DFT results

- tantalum aluminum carbide Ta3AlC4 (Cmmm): PBE mean atomic volume 11 Å^3/atom
- tin cadmium oxide SnCdO2 (Pm), external pressure of 16 GPa: r²SCAN+D3(BJ) mean atomic volume 13 Å^3/atom